| compound | space group | case | theory | result |
|---|---|---|---|---|
| Pt<sub>2</sub>Pd<sub>2</sub>Ni<sub>2</sub>AlGa | #47 | 1 + 1 superlattice | PBEsol | mean nearest-neighbour (NN) distance of aluminum for a coordination number of 12 2.657 Å |
| Mn4Fe2AlGa | Pmmm | 2 + 2 superlattice | PBEsol | mean nearest-neighbour (NN) distance of aluminum for a coordination number of 12 2.562 Å |
| TaAlSi | #11 | 4 + 4 superlattice | r2SCAN | mean nearest-neighbour (NN) distance of aluminum for a coordination number of 12 2.815 Å; mean nearest-neighbour (NN) distance of silicon for a coordination number of 12 2.839 Å |